Nb3Mn (Pm-3n) by PBEsol -> G-modulus 50 GPa, Young's modulus (Y) 136 GPa
CoSbO<sub>4</sub> (#109) by HSE06 -> enthalpy of formation -1.33 eV per atom
Ge<sub>2</sub>ReO<sub>6</sub> (#162) by r²SCAN -> energy gain ΔE of the spin-spiral (SS) state vs. the lowest collinear state 1.9 meV per magnetic atom, spin rotation per unit length along the spiral propagation direction 546 ° per nm, spin-spiral wavelength λ 7 Å, angular deviation δθ from collinearity for the nearest twisted spin pair in the magnetic spiral 79 degrees
Sc<sub>3</sub>WO<sub>6</sub> (#146) by r²SCAN+U -> maximum on-site magnetic moment 1.49 μ_B, magnetic polarization J 0.00 T, energy advantage of parallel spin alignment over the best alternative arrangement -87 meV per magnetic atom
LiAlW<sub>2</sub>N<sub>4</sub> (#164) by r²SCAN -> G-modulus 161 GPa, Young's modulus (Y) 394 GPa
Cu<sub>2</sub>MoO<sub>5</sub> (#88) by r²SCAN+U -> maximal altermagnetic spin-splitting energy 0.58 eV, mean altermagnetic spin-splitting energy ⟨ΔE⟩ 0.157 eV, energy of the lowest non-altermagnetic order relative to the lowest altermagnetic order 1.4 meV per magnetic atom
NbSiO<sub>4</sub> (#1) by r²SCAN -> enthalpy of formation -2.87 eV per atom
BiMnV<sub>2</sub>Te<sub>2</sub> (#164) by r²SCAN+rVV10 -> mass per unit volume 7.46 g cm⁻³, energy above the lowest-energy combination of other phases 101 meV per atom, cohesion energy 3.81 eV per atom, total DOS at the Fermi energy 0.47 per eV per atom
BeAlMoO<sub>4</sub> (#62), double counting: following, bands: r2scan, kelvin: 600 by r²SCAN+DMFT at 600 K -> magnetic-ion contribution to the states at the poorer edge of the DMFT gap (0 if there is no gap or a wide band sets it) 85 %
NdZr<sub>3</sub>Ta<sub>2</sub> (#63) by r²SCAN -> enthalpy of formation 0.07 eV per atom
BiNbO4 (C2/c) by r²SCAN -> bulk elastic modulus 138 GPa
CaPb<sub>2</sub>Cd<sub>5</sub>O<sub>8</sub> (#139) by r²SCAN -> G-modulus 49 GPa, Young's modulus (Y) 131 GPa